DFT results

| compound | functional | density [g/cm³] | energy above competing phases [meV/atom] | cohesive energy [eV/atom] | expt. |
|---|---|---|---|---|---|
| zinc-blende boron nitride | r2SCAN+rVV10 | 3.51 | 35 | 6.90 | density = 3.45 g/cm³ (cubic (borazon), single crystal), cohesive energy = 6.7 eV per atom (zincblende) |